Calculated properties

Within DFT-r2SCAN, an O atom (bonded to 3 Ga at 1.85 to 2.05 Å) in amorphous In-Ga-Zn oxide (In:Ga:Zn = 1:2:1) (defect-free, quenched sample 8) (remark: such values missed their lab check; a learned potential made the glass) is found to have an oxygen-17 quadrupolar coupling C_Q of 5.89 MHz and an asymmetry η_Q of the quadrupole coupling tensor of 0.89. Within rev-vdW-DF2, IrCl3 adsorbed on Si-terminated IrSi(011) (axes b < a < c) precovered with 7.6 CH3 per nm² (1.57 nm² cell) (remark: the layer rearranges into a higher form than its reference, and a lower one may exist; it may split as it lands) is found to have a net Bader charge of the adsorbate of -1.80 e, an adsorption-induced work function shift Δφ of 0.79 eV and an ω_max of the adsorbate (harmonic) of 300 1/cm. Within DFT-r2SCAN, interstitial O near the interface of Al2O3 on GaN(0001) (3.8 Å into the amorphous Al2O3 from interface 1, the Ga face, (0001), of GaN against Al2O3, bonded to 2 Al + 1 Ga at charge 0, bonded to 2 Al + 1 Ga at charge -2) (remark: one site in one model; includes a wider rearrangement of the stack; the defect moves or rebonds away from this site; the same calculation in HSE06 missed its lab check) is found to have a U_eff (q = -1) of -0.37 eV. Within DFT-r2SCAN, vacancy-mediated Y diffusion in Nb₄N₃ [I4/mmm, no. 139] (substituting for Nb, as a complex with a vacant Nb site) is found to have a Bader charge of Y in the lowest-energy configuration of 1.71 e, a local magnetic moment on Y in the most stable configuration of 0 Bohr magnetons, a relaxation volume in the lowest-energy state of 3.3 Å3 and a nearest yttrium-nitrogen separation in the lowest-energy state of 2.28 Å. interstitial hydrogen near the interface of a HfO₂/SiO₂ stack on Si₀.₇₅Ge₀.₂₅(001) strained to the Si lattice (0.6 Å into the amorphous SiO2 from interface 4, the lower (001) face of Si0.75Ge0.25 against SiO2, bonded to 2 Si at charge +1, bonded to 1 Si at charge -1) was studied in DFT-r2SCAN (remark: one site in one model; its depth differs with its charge; the same calculation in HSE06 missed its lab check), where its U_eff (q = 0) equals 0.27 eV. A pair made of Ga incorporated on the Si sublattice and Mg incorporated on the Si sublattice in 4H-SiC [P6₃mc, no. 186] (4H polytype, charge -1, Cs symmetry, local vibrational mode: the 2nd highest of 3, mostly of atoms other than the defect's Mg, in a phonon gap) was studied in DFT-r2SCAN (remark: its lab check passed, but had no case like this; the ground state's spin is unsure), where its Δω_harm (²⁴Mg → ²⁶Mg at the defect Mg) equals -0.9 1/cm and its ¹²C→¹³C isotope shift of the harmonic frequency for one C atom 2.10 Å from the defect's Mg equals -16.0 1/cm. an interstitial W atom in normal-density a-SiO₂ generated by bond switching (charge: +1, configurational average over supercells) was studied in HSE06 on r²SCAN geometries (remark: not checked against measurements; the glass is a bond-switching model; a lower path may be missing; an electronic state is unsure), where its barrier for 10 Å migration out of its deepest site equals 2.29 eV. Within RPBE//r²SCAN+rVV10, the reaction Si2Cl6(g) → Si2Cl5* + Cl* (dissociative adsorption) at the two atoms of one dimer (bare Si and bare Si) on otherwise saturated Cl/Si(001)-(2×1) surface (2.36 nm² surface cell) (remark: r2SCAN+rVV10 missed its lab check on barriers) is found to have an energy barrier relative to the adsorbed reactants of 0.66 eV, an energy of the activated complex with the isolated reactants taken as zero of 1.12 eV, a barrier ΔE‡ to the back reaction of 1.28 eV and an overall E_a (max. rise from any state to a later state) of 1.12 eV. Within B2GP-PLYP-D3(BJ)//ωB97X-D3(BJ), the gas-phase dissociative ionization e⁻ + Zn(NMe2) → Zn + NMe2⁺ (rearranged) + 2 e⁻ (remark: not checked against measurements) is found to have a reaction threshold energy from thermochemistry at 0 K of 6.16 eV. Within r²SCAN+rVV10, the reaction O-H* + V(NMe2)4 → O-V(NMe2)3* + HNMe2 (first ligand exchange) on hydroxylated monoclinic HfO2(-111), with 2.3 terminal OH and 2.3 bridging OH per nm² (1.31 nm² cell) (remark: this method missed its lab check on barriers; a lower path may exist; the path ends above the lowest product, and the step's own rise may be far lower) is found to have a maximum uphill energy along the full pathway through desorption, from any state to any later one of 0.65 eV. a free-standing (101) film of 8 cation layers cut from polar orthorhombic (Pca21) Hf0.5Zr0.5O2 (polar axis c, Hf and Zr in alternate planes, with 2 × (O replaced by 2 F) on each face per 37 Å² cell) was studied in r²SCAN+rVV10 (remark: not checked against measurements; it may have no barrier to the lower form; only metastable), where its avg. F bond length (F CN = 3, positive polar face) equals 2.29 Å and its average Bader charge on F atoms bonded to 3 cations at the positively polarized surface equals -0.79 e. a Si dangling bond (O_3≡Si•) near the interface of nitrided SiO₂ on Si-strained Si₀.₇₅Ge₀.₂₅(110) (6.1 Å into the amorphous SiO2 from interface 1, total charge 0, reaction: Si• + HF → Si-F + H) was studied in DFT-r2SCAN (remark: one path at one site in one model; not checked against measurements), where its ΔE(∞), reactants and products each at infinite separation equals -1.04 eV. Within DFT-r2SCAN, ZrN [Fm3̄m, no. 225] (pure shear stress on the (001) plane in the [100] direction) is found to have a shear-induced dilatation at 35% shear strain of 5.2 %. Within B3LYP-D4/C-PCM, the first transition state in the aqueous cleavage of the Ge-Ge bond of Ge(GeH3)(OH)2-GeH3 (a cluster model of germanium) by HF (4 further explicit waters, etchant at 1 mol/L, associative path; at this point: Ge-F forms and 2 H transfers) is found to have a Ge–Ge_LG distance (LG: leaving group) of 2.441 Å, an imaginary frequency magnitude of 716 1/cm, a d(Ge–F) of the forming bond of 2.509 Å and an angle between the forming bond and the leaving-group bond of 80 deg. V_As near the In₀.₅Ga₀.₅As/InP(001) interface, with the In₀.₅Ga₀.₅As pseudomorphic (3.7 Å deep in In₀.₅Ga₀.₅As from interface 1, site coordinated by 2 Ga and 2 In) was studied in DFT-r2SCAN (remark: one site in one model; the defect moves or rebonds away from this site; not converged with the cell's size; the same calculation in HSE06 missed its lab check), where its U_eff (q = -2) equals -0.16 eV. A pair made of F incorporated on the O sublattice and a Be vacancy defect in α-BeO (q = -1) was studied in DFT-r2SCAN (remark: such values missed their lab check), where its initial-state ΔE_B(O 1s) w.r.t. perfect crystal (avg. of 2 atoms at r = 2.3 Å from defect center, lower-valued of 2 site types at this r) equals -2.29 eV, its O 1s BE shift vs. defect-free bulk in the initial-state approximation (single atom 2.3 Å from the defect centre, higher-valued of 2 environments at this distance) equals -2.20 eV, its average change in oxygen 1s binding energy from its perfect-crystal value for 2 atoms 3.1 Å from the defect center (initial-state approximation) equals -0.24 eV and its average change in oxygen 1s binding energy from its perfect-crystal value for 2 atoms 3.3 Å from the defect center (initial-state approximation) equals -0.23 eV. Within rev-vdW-DF2, the dissociation of adsorbed Zn(C₂H₅)Cl into adsorbed Zn(C₂H₅) and Cl on Ni(111) (remark: this method missed its lab check; no saddle, as the path falls straight to the products; a reactant or product has no intact minimum) is found to have an apparent barrier along the proposed path, referenced to the gas-phase reactant of -1.53 eV. Ag incorporated on the Al sublattice in corundum (Al₂O₃) (total magnetic moment 1 μB for q = +1 and 2 μB for q = 0) was studied in DFT-HSE06 (remark: such energies were too low in their lab check), where its vertical luminescence energy for conduction-band electron capture, initial defect charge +1 equals 5.56 eV, its vertical defect-to-conduction-band transition energy, initial charge 0 equals 7.73 eV, its vertical emission energy for radiative hole capture at charge state 0 equals 0.39 eV and its vertical optical transition energy for hole ionization at q = +1 equals 2.55 eV. Within r²SCAN+rVV10 with HSE06 band edges + a hydrogenic model with r²SCAN's band mass, an interstitial Si atom in rock-salt PbSe [Fm3̄m, no. 225] (dopant-favourable growth limit, μ_Si − μ_Si(elemental) = 0 eV) (remark: a lower state may be missing; not checked against measurements) is found to have a ΔE_f(q = +1) with the Fermi energy at the VBM of 2.00 eV and a ΔE_f(q = 0) with the Fermi energy at the VBM of 2.72 eV. Within r²SCAN+rVV10, the band of the symmetric Mo-C stretch of CH bonded to two C and two Mo (mixed with the Mo-C stretch of CH bonded to two C and Mo; skeletal bend at CH bonded to two C and two Mo; one mode per cell) at the reacting site before the step C5H5* → C5H4* + H* (earlier: Cp is adsorbed alone) on clean Mo(110) (1.1 nm² supercell) is found to have a mean bond length ⟨r⟩ of the stretching bonds of 2.372 Å, a Cartesian spring constant between the bonded atoms along the internuclear axis of 2.6 eV/Å² and a participation of the named motion in the band of 33 %. A Zn atom (with a share of the trapped electrons; neighbours O at 1.97, 2.04 and 2.16 Å; nearest metal In at 2.61 Å; 3.68 Å from the defect) at an O vacancy holding one H (charge -1; as H on metal; the missing O was bonded to 2 In and 2 Zn; nearest metals Zn at 1.8 Å, In at 2.3 Å, In at 2.4 Å, Zn at 2.7 Å and Zn at 3.6 Å) in non-crystalline In-Zn oxide of metal composition In:Zn = 1:5 was studied in LAK ΔSCF on r²SCAN geometries (remark: not checked against measurements; a learned potential made the glass; it may ionize in a larger cell; metals trap two of the electrons, and in HSE06 such forms are almost never as stable as charge +1; without the cell's charged background, about 0.2 eV higher per unit of positive charge), where its Zn 2p core-level binding energy shift relative to the Zn average in the defect-free film equals -0.04 eV. Within DFT-HSE06, Mg incorporated on the Ga sublattice in zinc-blende GaP (lowest-energy structure taken separately for each charge) (remark: not checked against measurements) is found to have a change in charged-state formation energy at E_F = VBM, q = -1, hydrostatic ΔV/V = -1.5% of 57 meV, a change in charged-state formation energy at E_F = VBM, q = -1, hydrostatic ΔV/V = +1.5% of -57 meV, a change in defect formation energy at -2% biaxial strain in the (001) plane for charge state -1, with the Fermi level at the VBM of -5 meV, a change in defect formation energy at +2% biaxial strain in the (001) plane for charge state -1, with the Fermi level at the VBM of -233 meV, a ΔE^f (q = -1, E_F = E_v, σ ∥ [110], ε = -1%) of -40 meV and a ΔE^f (q = -1, E_F = E_v, σ ∥ [110], ε = +1%) of -56 meV. Within DFT-r2SCAN, an In atom (bonded to 5 O; 3.24 Å from the defect) at interstitial H (charge -1; as H on metal; nearest metals Zn at 1.7 Å, In at 1.8 Å, Zn at 2.8 Å, Ga at 3.1 Å and In at 3.2 Å) in amorphous In-Ga-Zn-O (In:Ga:Zn = 3:1:1) (remark: not checked against measurements; a learned potential made the glass; usually not the lowest form at this charge; without the cell's charged background, about 0.2 eV higher per unit of positive charge; with the core hole its sign may differ) is found to have an initial-state In 1s binding energy relative to the average for indium in the defect-free film of 0.10 eV and an initial-state chemical shift of the In 1s XPS binding energy from the same atom's defect-free value of 0.09 eV. S/RhAl(110) (Al–Rh-terminated surface) (sulfur coverage of 1.3 nm⁻², most stable position) was studied in r²SCAN+rVV10 on rescaled rev-vdW-DF2 geometries (remark: the same calculation in rev-vdW-DF2 missed its lab check on pure metals), where its adsorption energy of S relative to H₂S(g) − H₂(g) (negative = exothermic) equals -1.56 eV. Within rev-vdW-DF2, the band of the umbrella of CH3 bonded to N (2 modes per cell) at the reacting site before the step O-H* + (O)2Hf(C5H5)(NMe2)* → (O)3Hf(C5H5)* + HNMe2 (earlier: HfCp(NMe2)3 binds at O-H and loses NMe2 as HNMe2, then the grafted group loses NMe2 as HNMe2 to another O-H) on amorphous SiO2 with 4.1 OH per nm² (1.5 nm² cell) (remark: such values missed their lab check in r2SCAN+rVV10; one small patch, and a learned potential made the glass) is found to have an intensity-weighted band center in the harmonic approximation of 1404 1/cm. An In atom (bonded to 6 O; 3.67 Å from the defect) at an O vacancy holding one H (charge +1; as H on metal; the missing O was bonded to 2 In and 1 Zn; nearest metals Zn at 1.9 Å, In at 2.2 Å, In at 2.6 Å, Zn at 2.7 Å and In at 3.3 Å) in non-crystalline In-Zn oxide of metal composition In:Zn = 5:1 was studied in HSE06 on r²SCAN geometries (remark: such values missed their lab check, which had only other elements; a learned potential made the glass; includes a lasting rearrangement of the glass), where its C_Q(¹¹⁵In) equals 113 MHz. Within rev-vdW-DF2//r²SCAN+rVV10, the reaction Al* + 3 F* + 2 N2H4(g) → Al vacancy + AlF3(N2H4)2(g) at a top Al atom (originally bonded to 6 F) on (011̄2) surface of α-AlF₃ at its hexacoordinate site (surface unit cell of 1.92 nm²) (remark: not checked against measurements) is found to have an overall reaction energy per removed atom of 2.13 eV. the aqueous [Ta(C₂H₄O₂)(OH)₄]⁻ ion (distorted octahedral, singlet, ligand bound by 2 alcohol O; ligand, in any protonation state: ethylene glycol) was studied in B3LYP-D4/C-PCM with no outer waters, where its bond length between tantalum and the ligand's alcohol O equals 2.006 Å, its shortest distance from Ta to a coordinated hydroxide oxygen equals 1.990 Å and its maximum Ta–OH bond distance equals 2.020 Å. Within harmonic transition-state theory on RPBE//rev-vdW-DF2, surface Co(CO)₂ splitting into Co(CO) and CO, all adsorbed, on Al/Co-terminated CoAl(110) precovered with 6.6 CO per nm² (0.91 nm² surface supercell) (remark: the program warned about an electronic state; the layer rearranges into a higher form than its reference, and a lower one may exist) is found to have a log10 of the rate constant of the forward reaction in s⁻¹ at 200 °C of 6.2, a log10 of the rate constant of the forward reaction in s⁻¹ at 300 °C of 7.5 and a log10 of the rate constant of the forward reaction in s⁻¹ at 400 °C of 8.4. the aqueous cleavage of the Si-B bond of Si(OH)3-BH3⁻ (a cluster model of boron-doped silicon) by F⁻ (extra explicit H2O: 3, etchant: 1 mol/L, mechanism: dissociative) was studied in DLPNO-CCSD(T)/CBS//B3LYP-D4 plus ωB97M-V/SMD solvation (remark: this method missed its lab check; the change with temperature is unreliable; continuum solvation is poor at so high a charge), where its log10(k_Eyring/s⁻¹) per bond at 80 °C with 1 mol/L etchant equals -12.2. one Ag atom on an ideal, vacancy-free InSe ML membrane (freestanding) was studied in r²SCAN+rVV10 (remark: this method missed its lab check), where its adsorption energy at the most stable site, relative to the isolated atom (positive = bound) equals 1.04 eV. Within HSE06 ΔSCF, an In atom (bonded to 5 O at 2.08 to 2.19 Å; 2.7 Å from the defect's centre; 3.5 Å into the amorphous In2O3 from the interface) at interstitial H (charge +1; 2.1 Å into the amorphous In2O3 from the interface) in a stack of bilayer of a-HfO₂ on top of a-In₂O₃ (remark: atoms' shifts narrowly missed their lab check; one small model of the interface) is found to have an In 3d core-level shift with respect to the mean binding energy in the interior of a-In₂O₃ without the defect of 0.35 eV.